## monoclinic Cu2HfSe3(110) surface [C2/m], 7.5 Å film
HSE06 hybrid DFT results
calculated bandgap energy: 2.14 eV

## orthorhombic Sc2HfPd3Ge3 [Amm2]
r²SCAN+D3(BJ) results
calculated bandgap energy: 0.00 eV

## tetragonal ScSnTe [P4/nmm]
MGGAC results
calculated bandgap energy: 0.00 eV

## tetragonal Pt2AgGa2 [P4/mbm]
r2SCAN meta-GGA results
calculated bandgap energy: 0.00 eV